First-principles data

Formula & Symmetry & Method & Result \\
\hline
Tl4CaCl6 & R-3c & r2SCAN+rVV10 & density 5.42 g/cm³; energy above competing phases 23 meV/atom; cohesive energy 3.41 eV/atom \\
wurtzite ZnSe & P63mc & DFT-r2SCAN & magnetic moment 0.00 μB/atom \\